Formula & Symmetry & Case & Theory & Minimum vertical separation between the two lowest conduction bands near the CBM (HSE06, up to 5 eV) [eV] \\
\hline
Sn(SO4)2 (stannic sulfate) & P21/c & carriers: electrons & HSE06 & 2.49 \\
Ti4Sr3BaO12 & I4mm & - & HSE06 & 0.23 \\